Compound	Space group	Case	measured	Method	Remark	Result
Hf2TeSe	#74	-	-	r2SCAN+D3(BJ)	-	crystallographic density Dx 10.12 g/cm3; avg. NN distance rNN 2.782 Å; a-axis lattice constant 5.078 Å; unit-cell edge length b 5.122 Å; c 14.21 Å; mean Te–neighbor distance (5 nearest neighbors) 2.961 Å
WNbC	#164	-	-	r2SCAN	-	crystallographic density Dx 12.07 g/cm3; avg. NN distance rNN 2.146 Å; a-axis lattice constant 3.096 Å; c 9.572 Å; ⟨dNN⟩ (Nb site, 3-fold coordination) 2.176 Å
InP	#136	-	InP (cubic -43m, F-43m): density 4787 kg/m³	r2SCAN	-	crystallographic density Dx 4.464 g/cm3; avg. NN distance rNN 2.536 Å; a-axis lattice constant 7.199 Å; c 4.185 Å; shortest interatomic distance involving In 2.536 Å
Si3C	#156	external pressure of 20 GPa	-	r2SCAN	doubtful: the cell's symmetry or starting geometry may have kept it from a lower structure	crystallographic density Dx 3.387 g/cm3; avg. NN distance rNN 1.927 Å; shortest Si–neighbor distance in the first coordination shell 1.784 Å; d_max from Si to its first coordination shell 2.460 Å; volumetric change -19.82 %
ZrAl2Ge	#139	-	-	r2SCAN	-	crystallographic density Dx 5.237 g/cm3; avg. NN distance rNN 2.747 Å; a-axis lattice constant 3.885 Å; c 9.152 Å; ⟨dNN⟩ (Ge site, 12-fold coordination) 2.917 Å
MnFe2Co3	#10	-	-	PBEsol	-	crystallographic density Dx 9.374 g/cm3; avg. NN distance rNN 2.419 Å; a-axis lattice constant 4.212 Å; unit-cell edge length b 2.426 Å; c 5.954 Å; angle between the a and c axes of the conventional cell 90.20 degrees
In2ZnSiTe4	#121	-	-	r2SCAN	-	crystallographic density Dx 5.672 g/cm3; avg. NN distance rNN 2.761 Å; a-axis lattice constant 8.526 Å; c 6.713 Å; mean In–neighbor distance (10 nearest neighbors) 3.550 Å
Al2Si2SO5	#8	-	-	HSE06	-	crystallographic density Dx 3.144 g/cm3; avg. NN distance rNN 1.753 Å; a-axis lattice constant 4.919 Å; unit-cell edge length b 8.355 Å; c 5.747 Å; angle between the a and c axes of the conventional cell 96.48 degrees